First-principles data

Calculations on the (100) surface of TiSiC2 (P-4m2) (14.3 Å film) with MACE-MPA-0 (machine-learned potential) yield a surface energy of 1.78 J/m2. With PET-OMat-S (machine-learned potential), we obtain for silicon substituting for aluminum (site 1 of 2) in Al3Ga4Sb7 (P1, #1) (1 in 6) a substitution energy of 1.02 eV.